- inward hopping of Cl at the Si termination of tetragonal WSi2(112), Cl at 1.2 atoms/nm², initial state the most stable surface site, final state the most stable site 2.15–4.3 Å beneath the surface: rev-vdW-DF2 (remark: not checked against measurements; rough, as the saddle is mainly a motion of other atoms; the saddle leads to a state with a displaced host atom) ZPE(TS) − ZPE(IS) 0 eV
- outward O diffusion at Pd(111), 6 O adatoms per cell (10.1 nm⁻²), the most weakly bound one resurfacing from its preferred site at most 2.15 Å deep to its preferred surface site while the rest remain adsorbed: rev-vdW-DF2 (remark: not checked against measurements; a host atom moved far off its site; metastable, as a structure with a displaced host atom lies lower; the highest saddle may be that of a move along the surface; rough, as the saddle is mainly a motion of other atoms; the saddle leads to a state with another adatom moved) ZPE(TS) − ZPE(IS) -0.05 eV, pre-exponential factor k0 of the rate coefficient at 300 °C 1.2e+13 s⁻¹